Calculated properties

Q: What does RPBE//r²SCAN+rVV10 give for the reaction Mg* + 2 F* + 2 C2H6(g) → Mg vacancy + Mg(C2H5)2(g) + 2 HF(g) at a top Mg atom (originally bonded to 5 F) on (110)-oriented MgF2 surface (surface area of 1.58 nm² per cell) (remark: r2SCAN+rVV10 missed its lab check on which materials etch)?
A: The net reaction energy per atom removed is 8.76 eV.